r2SCAN+rVV10 with spin–orbit coupling predicts that Ti on Mo's site beside an adatom of H in free-standing monolayer 2H-MoTe2 (remark: the same atoms are lower as another defect; such values missed their lab check) has a (0/+) donor level above the valence band of -0.19 eV, a (0/+) donor level below the conduction band of 1.23 eV, an ε(+1/0) vs. vacuum of -5.14 eV, a (-/0) acceptor level above the valence band of 0.38 eV, a (-/0) acceptor level below the conduction band of 0.65 eV and an ε(0/-1) vs. vacuum of -4.56 eV.

DFT-HSE06 predicts that an interstitial chromium atom in MgO (remark: a lower state may be missing; less sure for a partly filled d or f shell; the host's gap may be too narrow; this method missed its lab check) has a (+/2+) double donor level above the valence band of 3.83 eV, a (+/2+) double donor level below the conduction band of 2.71 eV, a (0/+) donor level above the valence band of 5.73 eV and a (0/+) donor level below the conduction band of 0.81 eV.

DD-r2SCAN gives a tin-on-gallium substitution complexed with an interstitial hydrogen atom in InGaZnO<sub>4</sub> (P2/m, #10) (no cation disorder, net spin moment 1 μB in charge state +1 and 0 μB in charge state 0, charge state +1 being a metastable configuration) (remark: one charge is never the lowest (negative U); the pair isn't bound at some charges) a (0/+) donor level above the valence band of 1.82 eV and a (0/+) donor level below the conduction band of 2.26 eV.

DFT-HSE06 predicts that an iridium-on-silicon substitution in low quartz (SiO<sub>2</sub>) (remark: spin-orbit coupling matters here, and is left out; less sure for a partly filled d or f shell; the host's gap may be too narrow) has a (3-/2-) triple acceptor level above the valence band of 7.16 eV, a (3-/2-) triple acceptor level below the conduction band of 0.66 eV, a (4-/3-) transition level above the valence band of 7.44 eV and a (4-/3-) transition level below the conduction band of 0.39 eV.